Computed values

Q: What does HSE06 hybrid DFT give for Ge substituting for C in Ti3AlC in Pm-3m (1 in 8)?
A: The N(E) within ~0.4 eV of EF is 0.494 states/eV per atom.

Q: What does optB86b-vdW give for a (010)-oriented surface of IrGeP in Pmn21 (d_slab = 10.8 Å)?
A: The calculated VBM–CBM gap is 0.00 eV.

Task: estimate the DFT (PBEsol) result for Ga7P3As2Sb2 in Cm.
Answer: calculated largest energy gap near the Fermi level 0.448 eV and calculated electronic gap between occupied and empty levels 0.448 eV

Q: What does r2SCAN meta-GGA give for a W atom occupying an As lattice site (W_As) in Cu3AsS4 in P-43m (1 of 4 replaced)?
A: The substitutional energy is -1.28 eV.

Q: What does DFT (PBEsol) give for a Co atom occupying a Pt lattice site (Co_Pt) in PtIr2 in Cmcm (1 of 12 replaced)?
A: The substitutional energy is -0.14 eV.

Q: What does PET-OMAD-S (machine-learned potential) give for Au2BaSiSe4 in I222?
A: The V/N is 26.4 Å^3/atom.

Task: estimate the SevenNet-l3i5 (machine-learned potential) result for AuCoBaP in P4/nmm.
Answer: Voigt–Reuss–Hill shear modulus 24.34 GPa, Young's modulus E in the Hill approximation 64.56 GPa, elastic constant C11 131.0 GPa, elastic constant C12 43.46 GPa, elastic constant C13 36.65 GPa and elastic constant C33 79.71 GPa

Q: What does r2SCAN+SOC give for a (100)-oriented surface of PdBaGe3 in I4mm (d_slab = 4.5 Å)?
A: The N(E) within ~0.2 eV of EF is 0.602 states/eV per atom.

Q: What does MACE-MPA-0 (machine-learned potential) give for Bi2ZnSr6 in P-62m?
A: The compression modulus is 21 GPa.

Q: What does DFT (PBEsol) give for a slab model of the (11-20) surface of ZnIrLa (~11 Å thick)?
A: The N(E) within ~0.2 eV of EF is 0.462 states/eV per atom.

Q: What does HSE06 hybrid DFT give for Sn substituting for P in CsNaCuP in P21/m (1 in 8)?
A: The calculated electronic gap between occupied and empty levels is 0.572 eV, the net spin magnetic moment per cell is 1 μ_B and the highest spin magnetic moment among all atomic sites is 0.157 μ_B.

Task: estimate the HSE06 hybrid DFT result for InGa5As6 in P-4m2.
Answer: calculated largest energy gap near the Fermi level 1.142 eV and calculated electronic gap between occupied and empty levels 1.142 eV

Task: estimate the PET-OMat-S (machine-learned potential) result for a (110)-oriented surface of B2 RhSm (d_slab = 7.2 Å).
Answer: specific surface energy 1.07 J/m²

Task: estimate the DFT (PBEsol) result for a neutral S antisite on the Hg site (S_Hg) in ordered Mg0.75Hg0.25S in Cmmm (32-atom supercell, elemental reference states).
Answer: E_f 1.62 eV

Q: What does HSE06 hybrid DFT give for Zn substituting for Ga (next to 1 In, 1 S and 2 Se) in a sheet of InGa3Se3S (1 in 12) (remark: doubtful)?
A: The E_vac − E_CBM is 5.25 eV.

Task: estimate the PET-MAD-S 1.6 (machine-learned potential) result for a (110)-oriented surface of InAu5Ca4 in P4/mmm (d_slab = 7.6 Å).
Answer: specific surface energy 0.67 J/m²